{"formula": "EuPt₂Al₂", "sg": "P-3m1, No. 164", "xc": "r²SCAN", "formation energy [eV/atom]": -0.9}
{"formula": "Mn2Al2O7", "sg": "C2/m", "xc": "r2SCAN+U", "remark": "the magnetic order is undecided", "maximum magnetic moment on an individual atom [Bohr magnetons]": 2.66, "magnetic polarization J [T]": 0.63, "E(lowest non-FM order) − E(FM) [meV per magnetic atom]": 0.0}